Computed values

Compound & Case & Theory & Shortest adsorbate-to-substrate O–Al bond distance [Å] & Maximum C-C bond length within the adsorbate [Å] & Longest Ni-O bond length in the adsorbate [Å] & Length of the C–O bond in the adsorbed state [Å] & Longest Ni-N bond length in the adsorbate [Å] & Longest C-N bond length in the adsorbate [Å] \\
\hline
Ni(dmap)2 adsorbed on Al/Ni-terminated NiAl(110) precovered with 2.4 CH3 per nm² & 1.64 nm² cell, dmap: 1-dimethylamino-2-propoxide & rev-vdW-DF2 & 1.84 & 1.53 & 2.05 & 1.43 & 2.23 & 1.49 \\